Relaxed structures from a DFT study of the gas-phase ligand exchange NiHCl + AlH3 → NiH2 + AlH2Cl

They can include metastable forms and fragments. Learned potentials proposed many of the starting structures.

A free molecule (2 H and 1 Ni atoms, singlet), relaxed in ωB97X-D3(BJ):
3
pbc="F F F"
Ni -0.276 0.618 -0.231
H 0.832 0.154 0.528
H -0.557 -0.773 -0.297

The products' complex (1 Al, 1 Cl, 4 H and 1 Ni atoms, triplet), relaxed in ωB97X-D3(BJ):
7
pbc="F F F"
Ni -0.927 -1.095 -0.411
Cl -0.424 2.009 1.755
H -0.495 -2.145 -1.427
Al 0.471 0.726 0.34
H 0.14 -0.908 0.851
H -0.698 0.47 -0.927
H 1.934 0.942 -0.182

The reactants' complex (1 Al, 1 Cl, 4 H and 1 Ni atoms, triplet), relaxed in ωB97X-D3(BJ):
7
pbc="F F F"
Ni 0.522 -0.747 0.901
Cl 1.359 -1.98 2.399
H 0.813 -0.502 -0.699
Al -0.476 0.688 -0.833
H -0.7 0.355 0.879
H 0.159 2.121 -1.003
H -1.676 0.065 -1.644
